DFT results

r2SCAN predicts that CaLaPdZn (F-43m) has a mean Bader effective charge QB of Ca of 1.31 e, a mean Bader effective charge QB of La of 1.27 e, a mean Bader effective charge QB of Pd of -1.62 e and a mean Bader effective charge QB of Zn of -0.96 e.
r2SCAN+U gives tetragonal barium yttrium tungsten oxide (Ba₂YWO₆) (P4₂/m, No. 84) a mean Bader effective charge QB of Ba of 1.58 e, a mean Bader effective charge QB of Y of 2.20 e, a mean Bader effective charge QB of W of 2.87 e and a mean Bader effective charge QB of O of -1.37 e.
r2SCAN predicts that Y3AgAu2 (P4/mmm) has a mean Bader effective charge QB of Y of 1.69 e, a mean Bader effective charge QB of Ag of -1.48 e and a mean Bader effective charge QB of Au of -1.80 e.
r2SCAN gives monoclinic intermetallic Sr₄Pd₂Au (Cm, No. 8) a mean Bader effective charge QB of Sr of 1.21 e, a mean Bader effective charge QB of Pd of -1.64 e and a mean Bader effective charge QB of Au of -1.57 e.
r2SCAN gives trigonal cesium europium chromium oxide (CsEuCr₂O₈) (P3̄m1, No. 164) a mean Bader effective charge QB of Cs of 0.93 e, a mean Bader effective charge QB of Eu of 2.22 e, a mean Bader effective charge QB of Cr of 2.21 e and a mean Bader effective charge QB of O of -0.95 e.
r2SCAN+rVV10 gives monoclinic CsBaPSe₄ (P2₁/m, No. 11) a mean Bader effective charge QB of Cs of 0.82 e, a mean Bader effective charge QB of Ba of 1.47 e, a mean Bader effective charge QB of P of 0.54 e and a mean Bader effective charge QB of Se of -0.71 e.
r2SCAN predicts that orthorhombic CsMoO₂(PO₄) (Fddd, No. 70) has a mean Bader effective charge QB of Cs of 0.92 e, a mean Bader effective charge QB of Mo of 2.85 e, a mean Bader effective charge QB of P of 3.88 e and a mean Bader effective charge QB of O of -1.28 e.
r2SCAN predicts that Y8SiP3Se4 (R-3m) has a mean Bader effective charge QB of Y of 1.78 e, a mean Bader effective charge QB of Si of -2.16 e, a mean Bader effective charge QB of P of -2.03 e and a mean Bader effective charge QB of Se of -1.51 e.
r2SCAN+rVV10 gives tetragonal silver indium telluride (P4̄m2, No. 115) a mean Bader effective charge QB of Ag of 0.13 e, a mean Bader effective charge QB of In of 0.84 e and a mean Bader effective charge QB of Te of -0.49 e.
r2SCAN gives orthorhombic intermetallic Y₂Cu₃Al (Fmmm, No. 69) a mean Bader effective charge QB of Y of 1.67 e, a mean Bader effective charge QB of Cu of -1.19 e and a mean Bader effective charge QB of Al of 0.23 e.
r2SCAN+rVV10 gives rhombohedral bismuth sulfide (Bi₃S₄) (R3̄m, No. 166) a mean Bader effective charge QB of Bi of 1.19 e and a mean Bader effective charge QB of S of -0.89 e.
r2SCAN+rVV10 gives monoclinic C₅H₁₁NO₅ (Cc, No. 9) a mean Bader effective charge QB of C of 0.79 e, a mean Bader effective charge QB of H of 0.32 e, a mean Bader effective charge QB of O of -1.26 e and a mean Bader effective charge QB of N of -1.13 e.